## LaGa6 in Pm-3m
r2SCAN results
density: 4.702 g/cm3
average nearest-neighbor distance: 2.549 Å
lattice parameter along the a axis: 5.816 Å
average distance from the Ga site to its 5 nearest neighbors: 2.463 Å